First-principles data

Formula & Space group & System & Theory & Remark & Result & measured \\
\hline
PoGa₂Se₄(100) surface & I4/m & 11.3 Å film & HSE06 & - & theoretical smallest direct gap 2.088 eV & - \\
MgZn₂P₂ & P3̄m1 & - & LAK & - & hole mass (harmonic mean over directions) 0.355 m_e & - \\
A15 Ti₃Ir & - & - & optB86b-vdW & - & density of states within about 0.4 eV of the Fermi level 1.360 states/eV per atom & - \\
Au4InSn2 & Pbam & Hg substituting for In, 1 in 4 & r2SCAN & - & lattice constant a 7.600 Å; lattice constant b 10.34 Å; lattice constant c 4.051 Å; mean distance from the doped site to its 6 nearest neighbours 2.872 Å; change in volume per atom -0.246 % & - \\
Ga₂AlAs₂Sb & Pm & neutral vacant arsenic site (site 4 of 4), 24-atom cell & PBE0 & - & theoretical gap between filled and empty levels 0.000 eV & - \\
BiSb₃Te₆ & Imm2 & - & HISS & - & density of states within about 0.2 eV of the Fermi level 0.552 states/eV per atom & - \\
La₃Mn₂N₅ & Immm & - & r2SCAN & not the ground state & net moment 0.60 μB/atom & - \\
Sr2FeCoN4 & Cmc21 & - & LDA & doubtful: it includes the strain energy of another functional's geometry & energy of mixing from SrFeN2 and SrCoN2 in the Cmce structure -17.25 meV/atom & - \\
HfSnO₄ & Pmmm & lanthanum substitutional on hafnium (site 2 of 2), 1 in 4 & r2SCAN+rVV10 & doubtful: the moment doesn't fit the electron count, so bands are partly filled on this k-mesh & theoretical widest gap near the Fermi level 2.271 eV; theoretical gap between filled and empty levels 0.000 eV & - \\
Cr₄SnSe₈ & R3̄m & neutral vacant selenium site (site 2 of 2), 26-atom cell, from the pure elements & r2SCAN & doubtful: it includes the strain energy of another functional's geometry & defect formation energy 1.47 eV & - \\
Fe₂CoGaC & P2/m & - & HSE06 & - & density of states within about 0.4 eV of the Fermi level 0.260 states/eV per atom; spin polarisation near the Fermi level 13.79 %; largest spin moment on one atom 2.847 μB & - \\
B2 potassium fluoride & - & - & HSE06 & - & lattice constant a 3.226 Å; density 2.874 g/cm³; mean distance to the nearest neighbour 2.794 Å; shortest distance between two atoms 2.794 Å & KF (carobbiite, Fm-3m): density = 2.48 g/cm³ \\
tetragonal spinel GeCu₂O₄ & - & phosphorus substitutional on oxygen, 1 in 16 & SevenNet-0 (machine-learned potential) & - & substitution energy 2.59 eV & - \\
ordered NiGa₀.₈Al₀.₂(110) surface & P4/mmm & 8.2 Å film & PBEsol & - & work function 4.83 eV & - \\
SnZnTe₂ & - & neutral vacant tellurium site (next to 3 Zn) in a sheet, 36-atom cell & PBEsol & doubtful & electron affinity 4.51 eV & - \\
Mn₂CoAl₃ & P4/mmm & cadmium substitutional on aluminum (12-fold site), 1 in 12 & LDA & doubtful: it includes the strain energy of another functional's geometry & substitution energy 1.59 eV & - \\
GaAl₆NP₆ & Cm & cadmium substitutional on aluminum (site 2 of 6), 1 in 18 & LDA & - & theoretical widest gap near the Fermi level 0.682 eV; theoretical gap between filled and empty levels 0.000 eV & - \\
Hf₂ZnIn & P4/mmm & - & r2SCAN & - & volume 19.5 Å³/atom & - \\
MgScIr₄Ga₂ & P4/mmm & neutral antisite iridium on the gallium sublattice (site 1 of 2), 32-atom cell, from the pure elements & HSE06 & doubtful: it includes the strain energy of another functional's geometry & defect formation energy 3.44 eV & - \\
ordered W₀.₇₅Mo₁.₂₅N & Pmm2 & neutral vacant nitrogen site (site 2 of 4), 24-atom cell & r2SCAN & - & density of states within about 0.4 eV of the Fermi level 0.545 states/eV per atom & - \\
Ti₄Co₅Ag & P4/mmm & - & SevenNet-l3i5 (machine-learned potential) & without LO-TO splitting & top optical phonon 251 cm-1 & - \\
VNbO₄ & Pmma & neutral vanadium self-interstitial, 24-atom cell, from the pure elements & r2SCAN & - & defect formation energy 2.23 eV & - \\
Ta2Rh2In & I4/mmm & - & HSE06 & - & theoretical band gap 0.00 eV & - \\
Nb₄AlC₂As & P6̄m2 & neutral vacant niobium site (site 1 of 2), 32-atom cell & LDA & - & density of states within about 0.4 eV of the Fermi level 0.387 states/eV per atom & - \\
AcHO2 & P21 & - & HSE06 & - & volume 14.7 Å³/atom & - \\
Cu₂HgSiSTe₃ & Cm & indium substitutional on mercury, 1 in 4 & PBEsol & - & substitution energy 0.12 eV & - \\
Au3TaSe2S2 & Cmm2 & - & HSE06 & - & density 7.519 g/cm³; mean distance to the nearest neighbour 2.433 Å; lattice constant a 8.364 Å; lattice constant b 8.699 Å; lattice constant c 6.034 Å; mean distance from Se to its 4 nearest neighbours 2.576 Å & - \\
Hf2ZrNbS8 & Pm & neutral S vacancy (site 1 of 8), 24-atom cell & r2SCAN+D3(BJ) & - & mean outward shift of the defect site's first shell of neighbours 0.314 Å; largest shift of a host atom 0.352 Å & - \\
barium platinate & P6₃mc & - & r2SCAN & - & energy of formation -1.74 eV/atom & - \\
La₂Ag₃Cu₂ & C2/m & neutral vacant lanthanum site, 28-atom cell & vdW-DF-C09 & - & density of states within about 0.4 eV of the Fermi level 0.583 states/eV per atom & - \\
IrRh(010) surface & Pmmn & 11.4 Å film & PBEsol & - & work function 5.47 eV & - \\
Y₃Pt₂Au₃ & P31m & zirconium substitutional on yttrium, 1 in 9 & rMS-RPBEl & - & density of states within about 0.4 eV of the Fermi level 0.553 states/eV per atom & - \\